Simulation summary

Q: What does HSE03 give for a 2D form of WSSe (P3m1, trigonal) (1 layer) (remark: doubtful)?
A: The ionization energy is 6.08 eV.

Task: estimate the DFT (PBEsol) result for B2 RuTi.
Answer: density of states within about 0.2 eV of the Fermi level 0.254 states/eV per atom and mean Fermi velocity 7.104 10⁵ m/s